Lu2ScAlO6 in I4/m, tetragonal; SevenNet-0 (machine-learned potential) (remark: without LO-TO splitting); ω_max(Γ): 807 cm^-1